With r²SCAN ΔSCF on r²SCAN+rVV10 geometries, we obtain for a surface Cu atom (bonded to 8 Cu; level with the surface's top heavy atom; one of 16 alike) of pristine Cu(100) a core-level Cu 2p3/2 binding energy (from the Fermi level, calibrated to one measured line) of 932.43 eV, a core-level Cu 2p3/2 binding-energy shift (relative to the substrate's own line) of -0.37 eV, an initial-state part of the Cu 2p3/2 shift (relative to the substrate's own line) of -0.64 eV and a final-state (screening) part of the Cu 2p3/2 shift (relative to the substrate's own line) of 0.27 eV.